Computed values

single Cu adatom at an Ag-substituted A-type step of Cu(111), with every second edge atom replaced by Ag | r2SCAN+rVV10 (remark: the added element's arrangement is assumed) | closest Cu contact distance at the base of the step 2.35 Å | adatom Bader charge at the step's foot 0.03 e | magnitude of the Hirshfeld spin moment at the step's foot 0.00 Bohr magnetons